First-principles data

Ni2Pt (110) (space group I4/mmm), 5.6 Å thick film
functional: GGA-PBEsol
E_surf: 2.45 J/m²

β-N4Sn3 (0001), 8.7 Å thick film
functional: GGA-PBE
E_surf: 1.52 J/m²

fcc Ti (001), 12.3 Å thick film
functional: GGA-PBEsol
remark: doubtful: it includes the strain energy of another functional's geometry
E_surf: 1.81 J/m²
measured: Ti (P63/mmc): mean surface energy 1.7 J/m²

Mo2W (001) (space group Fmmm), 20.0 Å thick film
functional: GGA-PBEsol
E_surf: 3.15 J/m²

Ni2Pd (10-10) (space group P-3m1), 6.9 Å thick film
functional: MEAM (force field)
E_surf: 1.64 J/m²

TiMoCo2Si2 (space group Pmc21), (010) surface, 6.9 Å film
functional: PET-OMat-S (machine-learned potential)
E_surf: 2.64 J/m²

BiBrO4Sc2 (101) (space group P4/mmm), 7.2 Å thick film
functional: r²SCAN
remark: doubtful: it includes the strain energy of another functional's geometry
E_surf: 0.52 J/m²

β-Sn (space group I41/amd), (100) surface, 11.9 Å film
functional: MACE-MPA-0 (machine-learned potential)
E_surf: 0.36 J/m²
measured: Sn (I41/amd): mean surface energy 0.68 J/m² (polycrystal)

Ga2NP (11-20) (space group R3m), 3.5 Å thick film
functional: SevenNet-0 (machine-learned potential)
E_surf: 0.31 J/m²

NiPtSi2 (100) (space group Pmn2_1), 3.5 Å thick film
functional: SevenNet-0 (machine-learned potential)
E_surf: 1.07 J/m²

ClCsITl (110) (space group P4mm), 17.1 Å thick film
functional: GGA-PBEsol
E_surf: 0.08 J/m²

NiO2 (110) (space group I4/m), 6.7 Å thick film
functional: PET-MAD-S 1.6 (machine-learned potential)
E_surf: 0.88 J/m²

Zr4CAs4 (space group I4/mmm), (100) surface, 7.0 Å film
functional: SevenNet-0 (machine-learned potential)
E_surf: 0.76 J/m²

GaMo4Se8 (001) (space group F-43m), 15.2 Å thick film
functional: MACE-MPA-0 (machine-learned potential)
E_surf: 0.38 J/m²

CrSi2 (110) (space group I4/mmm), 8.6 Å thick film
functional: GGA-PBE
remark: doubtful: it includes the strain energy of another functional's geometry
E_surf: 1.98 J/m²

RuNiGe2 (space group Pmn21), (010) surface, 11.3 Å film
functional: GGA-PBEsol
remark: doubtful: it includes the strain energy of another functional's geometry
E_surf: 2.57 J/m²

WC-type NV (11-20), 8.1 Å thick film
functional: GGA-PBEsol
E_surf: 3.67 J/m²

CrTe2Zn (11-20) (space group R-3m), 3.9 Å thick film
functional: DFT-LDA
remark: not the ground state; doubtful: it includes the strain energy of another functional's geometry
E_surf: 0.60 J/m²

SeSn3Te2 (10-10) (space group P-3m1), 11.4 Å thick film
functional: MACE-MPA-0 (machine-learned potential)
E_surf: 0.24 J/m²

Ag (0001) (space group R-3m), 4.7 Å thick film
functional: GGA-PBEsol
E_surf: 0.99 J/m²
measured: Ag (Fm-3m): mean surface energy 1.1 J/m² (solid-vapour, at the melting point)

LiCuO2 (space group C2/m), (100) surface, 7.5 Å film
functional: PBE+U
remark: doubtful: it includes the strain energy of another functional's geometry
E_surf: 0.11 J/m²

Cd2Te3Zn (11-20) (space group P3m1), 9.1 Å thick film
functional: AM05
remark: doubtful: it includes the strain energy of another functional's geometry
E_surf: 0.22 J/m²

wolframite-type MnO4W (001), 10.0 Å thick film
functional: MACE-MPA-0 (machine-learned potential)
E_surf: 1.01 J/m²

AlAs3Ga2 (100) (space group Imm2), 8.0 Å thick film
functional: DFT-LDA
remark: doubtful: it includes the strain energy of another functional's geometry
E_surf: 0.82 J/m²